formula, symmetry, functional, excess enthalpy over a mechanical mixture of I-42m AgCd2GaTe4 and I-42m AgHg2GaTe4 [meV per atom]
AgCdHgGaTe4, I-4, Hartree-Fock, 0.294